Calculated properties

[r²SCAN on r²SCAN+rVV10 geometries] unsupported (001) nanosheet of 6 cation layers taken from the Pbcn polymorph of TiO₂ (isostructural with α-PbO₂), planes indexed in a 4.5 × 5.5 × 4.9 Å lattice, (2×1) surface mesh, loading of 2 HF/50 Å² on each face (remark: not checked against measurements): surface energy σ (mean of both faces, relative to the crystal and free HF at 0 K) = 0.11 J m-2, adsorption energy per HF relative to the bare film (negative if favorable) = -1.865 eV
[RPBE] diffusion of the interstitial F along the coincidence interface of Al3Sc(111) with Ta-terminated WC-type TaN(0001), near-coincidence 1:4 cell, rotated through 0°, TaN layer under -1.6% and -1.6% in-plane strain (remark: the same calculation in r2SCAN missed its lab check; an idealized interface): energy change on moving the defect from bulk Al₃Sc to the boundary (negative if energetically favourable) = -0.24 eV
[rev-vdW-DF2] WF on the Si-terminated tetragonal WSi₂(112) surface at an initial O coverage of 9.6 atoms/nm², A = 1.24 nm² (remark: the surface itself rearranges; the layer rearranges into a lower form than its reference; an adsorbed state may be short-lived; the search may have missed a lower arrangement of the layer; may include a further rebuilding of the surface): total net Bader charge summed over the adsorbate atoms = 0.03 e, adsorption-induced work function shift Δφ = 0.32 eV, top harmonic vibrational frequency of the adsorbed species = 634 cm-1
[RPBE//r²SCAN+rVV10] initially pristine α-MoO₃(010) after substitution of 2 Cl for each of 5.4 O atoms per nm², cell area 1.29 nm² (remark: a rebuilt layer, which a real surface needn't reach; the slab may be too thin): change in the vacuum level from the unmodified surface, with potentials aligned deep in the slab = -1.09 eV
[r²SCAN+rVV10] hydroxylated monoclinic HfO2(001), with 7.6 bridging OH per nm², reaction O-H* + O-Ta(NtBu)(NEt2)2* → (O)2Ta(NtBu)(NEt2)* + HNEt2 (later ligand exchange; following O-H* + Ta(NtBu)(NEt2)3 → O-Ta(NtBu)(NEt2)2* + HNEt2; the grafted Ta is bonded to two O and one OH of the surface), 1.06 nm² cell: slab HOMO energy vs. vacuum before reaction = -5.24 eV, energy of the slab's lowest unoccupied state relative to the vacuum level before reaction = -1.85 eV, Δμ_z per cell at the TS relative to the surface before reaction (z along the outward normal) = -0.02 e Å
[PBEsol on HSE06 geometries] β-Ga2O3 (C2/m), Mo on Ga's site, charge +2, spin 1/2, on the Ga site with 6 O at a mean 2.00 Å, about Cs symmetry, nucleus: Mo with 6 O at 1.90 to 2.09 Å, part of the defect and with the most spin (remark: transition-metal guests' couplings missed their lab check; the orbital term is left out, and may be large): A_iso(⁹⁵Mo) = 49.6 MHz, molybdenum-95 axial hyperfine coupling b (A∥ = a + 2b) = 33.2 MHz
[DFT-r2SCAN] O dopant at a symmetric tilt grain boundary in bcc W (Σ17, boundary plane (530), rotation axis [001]), interstitial solute, areal density 3.42 nm⁻² (remark: the solute changed the boundary's structure): nearest-neighbour O–W spacing (minimum) = 2.08 angstrom, Bader charge of the O solute = -1.29 e, expansion normal to the boundary relative to the clean boundary = 0.23 angstrom
[transition-state theory on ωB97M-V//r²SCAN+rVV10] (100) ScF₃ at the fivefold site, ligand transfer F* + GeCl4 → Cl* + GeFCl3, which hands Cl to a top Sc atom (originally bonded to 5 F), cell area 1.62 nm² (remark: r2SCAN+rVV10 missed its lab check on barriers; the products lie above the transition state): log10 of the rate of passing over the activation barrier in s⁻¹ per available site, gas reactant at 1 Torr, 150 °C = 2.6, log10 of the rate of passing over the activation barrier in s⁻¹ per available site, gas reactant at 1 Torr, 250 °C = 2.2, log10 of the rate of passing over the activation barrier in s⁻¹ per available site, gas reactant at 1 Torr, 350 °C = 1.9, log10(k/s⁻¹) from the adsorbed state at 150 °C = 6.2, log10(k/s⁻¹) from the adsorbed state at 250 °C = 7.5, log10(k/s⁻¹) from the adsorbed state at 350 °C = 8.3